DFT results

Calculations on BaCa3Ge4O12 in Pm (-2.4% biaxial strain in the (100) plane) with HSE06 yield a computed band gap of 3.31 eV.